First-principles data

compound & case & method & remark & result \\
\hline
CO on Cl/Mo(110) at an Cl precoverage of 8.9 atoms/nm² & supercell area of 1.12 nm² & rev-vdW-DF2 & - & net adsorbate charge (Bader partitioning of the electron density) -0.77 e; ΔWF on adsorption 0.23 eV; maximum harmonic vibrational wavenumber of the adsorbate 1606 cm-1 \\
Ir(100) with adsorbed Ir(CH₂CH) & - & rev-vdW-DF2 & - & net adsorbate charge (Bader partitioning of the electron density) -0.04 e; ΔΦ upon adsorption (1 adsorbate per 1.19 nm²) -0.57 eV; maximum harmonic vibrational wavenumber of the adsorbate 3073 cm-1 \\
adsorbed Si₃H₈ on a NiSi(111) surface terminated by nickel and silicon and already carrying 1.9 acetylacetonate ligands per square nanometer & 1.54 nm² cell, acac: acetylacetonate & rev-vdW-DF2 & an adsorbed state may be short-lived & net adsorbate charge (Bader partitioning of the electron density) -0.01 e; ΔWF on adsorption 0.13 eV; maximum harmonic vibrational wavenumber of the adsorbate 2164 cm-1 \\
Ru(C6H6)(chd) adsorbed on Ru(10-15) precovered with 5.9 CO per nm² & 1.69 nm² cell, chd: 1,3-cyclohexadiene & rev-vdW-DF2 & an adsorbate's ring lies on the surface, and has nearly left its metal & net adsorbate charge (Bader partitioning of the electron density) -0.16 e; ΔWF on adsorption -1.23 eV; maximum harmonic vibrational wavenumber of the adsorbate 3091 cm-1 \\
Al/Ru-terminated RuAl(110) with adsorbed OH & - & rev-vdW-DF2 & - & net adsorbate charge (Bader partitioning of the electron density) -0.85 e; ΔΦ upon adsorption (1 adsorbate per 1.01 nm²) -0.41 eV; maximum harmonic vibrational wavenumber of the adsorbate 3595 cm-1 \\
atomic I adsorbed on Si-terminated Mo3Si(110) precovered with 5.9 I per nm² & 1.35 nm² cell & rev-vdW-DF2 & - & net adsorbate charge (Bader partitioning of the electron density) -0.27 e; ΔWF on adsorption 0.14 eV; maximum harmonic vibrational wavenumber of the adsorbate 135 cm-1 \\
Co(CH₂CHCH₂)(CO)₃ on the Co/Si-terminated (100) surface of CoSi at an initial Cl coverage of 6.4 atoms nm⁻² & supercell area of 1.56 nm² & rev-vdW-DF2 & the surface itself rearranges; the layer rearranges into a higher form than its reference, and a lower one may exist & net adsorbate charge (Bader partitioning of the electron density) -1.05 e; ΔWF on adsorption -0.38 eV; maximum harmonic vibrational wavenumber of the adsorbate 3131 cm-1 \\
PtF₄ adsorbed on Si-terminated PtSi(011) (axes b < a < c) precovered with 12.7 Pt per nm² & supercell area of 1.58 nm² & rev-vdW-DF2 & the surface itself rearranges; the layer rearranges into a lower form than its reference; an adsorbed state may be short-lived; the layer is metastable & net adsorbate charge (Bader partitioning of the electron density) -1.08 e; ΔWF on adsorption 0.55 eV; maximum harmonic vibrational wavenumber of the adsorbate 516 cm-1 \\
HCl adsorbed on Si-terminated NbSi2(10-12) precovered with 9.1 Cl per nm² & 1.53 nm² cell & rev-vdW-DF2 & the surface itself rearranges; the layer rearranges into a lower form than its reference; the search may have missed a lower arrangement of the layer; may include a further rebuilding of the surface & net adsorbate charge (Bader partitioning of the electron density) -0.01 e; ΔWF on adsorption 0.26 eV; maximum harmonic vibrational wavenumber of the adsorbate 2755 cm-1 \\
CH₂C at Al-terminated ZrAl₃(110) (D0₂₃ phase) & - & rev-vdW-DF2 & - & net adsorbate charge (Bader partitioning of the electron density) -1.81 e; ΔΦ upon adsorption (1 adsorbate per 1.47 nm²) 0.00 eV; maximum harmonic vibrational wavenumber of the adsorbate 2947 cm-1 \\
Rh(hfac)(CO)2 adsorbed on Rh(211) precovered with 5.6 CO per nm² & 1.78 nm² cell, hfac: hexafluoroacetylacetonate & rev-vdW-DF2 & - & net adsorbate charge (Bader partitioning of the electron density) -0.56 e; ΔWF on adsorption 0.00 eV; maximum harmonic vibrational wavenumber of the adsorbate 2991 cm-1 \\